DFT results

1. CuCNS [P63mc], B substituting for Cu, 1 in 8: HSE (remark: doubtful: it includes the strain energy of another functional's geometry) substitution energy E$_{sub}$ 4.74 eV
2. Sn$_{3}$AlZn$_{4}$Sr$_{2}$ [P$\bar{4}$m2], Na dopant on a Sr site (Na$_{Sr}$), 1 in 8: PET-OMat-S (machine-learned potential) substitution energy E$_{sub}$ 1.38 eV
3. beta-Cr2N [P-31m], In substituting for Cr, 1 in 18: GGA-PBEsol substitution energy E$_{sub}$ 3.16 eV
4. Sn$_{2}$GaSb [I$\bar{4}$2d], Cd dopant on a Ga site (Cd$_{Ga}$), 1 in 8: SevenNet-l3i5 (machine-learned potential) substitution energy E$_{sub}$ 0.32 eV
5. Ir$_{2}$NbTiCa [I$\bar{4}$m2], Ba dopant on a Ca site (Ba$_{Ca}$), 1 in 5: GGA-PBEsol substitution energy E$_{sub}$ 0.86 eV
6. ordered In$_{0.5}$Ga$_{0.5}$P$_{0.5}$As$_{0.5}$ [P$\bar{4}$m2], Se dopant on a P site (Se$_{P}$) (next to 4 In), 1 in 8: MACE-MPA-0+D3(BJ) (machine-learned potential) substitution energy E$_{sub}$ -0.47 eV
7. BaAu2O2 [Fddd], Sr substituting for Ba, 1 in 6: r²SCAN substitution energy E$_{sub}$ 0.20 eV
8. Mo$_{8}$V$_{3}$ [C2/m], Ti dopant on a vanadium site (Ti$_{V}$) (site 2 of 2), 1 in 9: HSE (remark: doubtful: it includes the strain energy of another functional's geometry) substitution energy E$_{sub}$ 0.04 eV
9. tungsten diarsenide [C2/m], Zn dopant on a W site (Zn$_{W}$), 1 in 12: MACE-MPA-0 (machine-learned potential) substitution energy E$_{sub}$ 1.12 eV
10. Al$_{7}$Ag$_{5}$Y [C2], Ge dopant on an Al site (Ge$_{Al}$) (next to 6 Ag, 7 Al and 1 Y), 1 in 14: GGA-PBEsol substitution energy E$_{sub}$ 0.21 eV
11. Pd$_{7}$Pt$_{3}$ [P$\bar{1}$], Ag dopant on a Pd site (Ag$_{Pd}$) (site 1 of 4), 1 in 21: GGA-PBEsol substitution energy E$_{sub}$ 0.10 eV
12. Sn$_{2}$Hg$_{3}$Ag$_{4}$Se$_{9}$ [P1], In dopant on a Hg site (In$_{Hg}$) (site 1 of 3), 1 in 6: GGA-PBEsol substitution energy E$_{sub}$ -0.64 eV
13. Mo$_{5}$Nb [C2/m], W dopant on a Nb site (W$_{Nb}$), 1 in 6: TM (remark: doubtful: it includes the strain energy of another functional's geometry) substitution energy E$_{sub}$ 0.23 eV
14. VSiTe [P4/nmm], Se dopant on a Te site (Se$_{Te}$), 1 in 8: LDA (remark: doubtful: it includes the strain energy of another functional's geometry) substitution energy E$_{sub}$ -0.47 eV
15. bichromate of potash [C2/c], vanadium dopant on a Cr site, 1 in 8: rSCAN (remark: doubtful: it includes the strain energy of another functional's geometry) substitution energy E$_{sub}$ -0.75 eV
16. Zr$_{5}$GeSb$_{3}$ [P6$_{3}$/mcm], Ga dopant on a Ge site (Ga$_{Ge}$), 1 in 4: PET-OMat-S (machine-learned potential) substitution energy E$_{sub}$ 0.14 eV